r2SCAN+rVV10 gives an O atom (bonded to 3 Pt of the surface) of reacted O3 (split into O2 (on Pt) and O (on Pt)) on bare (111)-oriented platinum surface (adsorbed at an areal density of 0.94/nm²) (remark: other products may be lower) a shortest adsorbate–surface O–Pt distance of 2.02 Å, a longest O–Pt bond length to the surface of 2.03 Å and a vertical offset Δz from the highest non-H atom of the pre-adsorption surface of 1.1 Å.